Q: What does r2SCAN give for iridium incorporated on the ruthenium sublattice (Ir_Ru) in FeSi-type RuGe (1 of 16 replaced)?
A: The lattice parameter a is 4.860 angstrom, the doped-site bond distance d_avg, averaged over the 13 nearest neighbours is 2.794 angstrom and the relative change in mean atomic volume is 0.354 %.

Task: estimate the HSE06 result for Y6RhZn5 (Cmmm) (remark: doubtful: it includes the strain energy of another functional's geometry).
Answer: E_form -0.51 eV per atom

Q: What does r²SCAN+rVV10 give for a K2MgCoH6(11-20) slab (P-3m1) (11.5 Å thick film)?
A: The work function φ is 2.63 eV.

Task: estimate the PBEsol result for a neutral aluminum antisite on the indium site (Al_In) (site 3 of 3) in In3Ga4AlAs8 (Amm2) (32-atom cell, μ_i = μ_i(pure element)).
Answer: defect formation energy -0.40 eV

Task: estimate the PBEsol result for a Ba6PtAs2(010) slab (C2/m) (6.9 Å thick film).
Answer: DOS within ~0.2 eV of E_F 0.908 states/eV per atom

Task: estimate the PBEsol result for a Co(111) slab (Fm-3m) (10.0 Å thick film).
Answer: DOS within ~0.2 eV of E_F 1.138 states/eV per atom, spin polarisation near the Fermi level -73.50 %, highest spin moment of any atom 1.707 μ_B, MCA energy (positive for easy-axis anisotropy) 0.028 meV/atom, magnetocrystalline anisotropy energy per unit film area (positive for an easy axis) 0.437 mJ/m² and orbital magnetic moment of the most magnetic element 0.073 μ_B

Task: estimate the PBEsol result for a neutral yttrium vacancy (V_Y) in YZrN2 (P4/mmm) (32-atom cell, μ_i = μ_i(pure element)).
Answer: defect formation energy 4.96 eV

Q: What does PBEsol give for MgZn4Se4Te (Cm)?
A: The m_h* (harmonic average over directions) is 0.269 m0, the G_H is 23.94 GPa, the polycrystalline Young's modulus (Hill) is 63.07 GPa, the Poisson's ratio (Hill) is 0.317 and the longitudinal wave velocity of the polycrystalline aggregate is 4.224 km s⁻¹.